DFT results

PBEsol gives SnCuSb2 (I-42d, no. 122) (under biaxial strain of -1.5% in the (001) plane) a density of states N(E) averaged over approximately EF ± 0.2 eV of 0.500 states/eV per atom, an elastic strain energy of 1.317 meV per atom and an average in-plane stress (tensile positive) of -0.487 GPa.